orthorhombic Ba$_3$In$_2$Sn$_3$ (Cmcm) was studied in r²SCAN, where its mean atoms-in-molecules (AIM) basin volume for Ba equals 31.4 Å³, its mean atoms-in-molecules (AIM) basin volume for In equals 31.1 Å³ and its mean atoms-in-molecules (AIM) basin volume for Sn equals 41.4 Å³.